Computed values

* SrLaPt$_2$P$_2$ (P6$_3$/mmc, no. 194), neutral antisite P on the Pt sublattice, 36-atom cell, chemical potentials of the pure elements: r2SCAN+D3(BJ) E$_{form}$ 1.45 eV
* Sn$_3$GeO$_5$ (P2$_1$, no. 4), neutral vacant Sn site (site 2 of 3), 36-atom cell, chemical potentials of the pure elements: vdW-DF2 (remark: doubtful: it includes the strain energy of another functional's geometry) E$_{form}$ 2.87 eV
* ZrWN (P4/nmm, no. 129), neutral vacant Zr site, 24-atom cell, chemical potentials of the pure elements: SevenNet-l3i5 (machine-learned potential) E$_{form}$ 2.25 eV
* MnFe$_2$CoNi$_8$ (P4/mmm, no. 123), neutral vacant Fe site, 48-atom cell, chemical potentials of the pure elements: r2SCAN E$_{form}$ 2.29 eV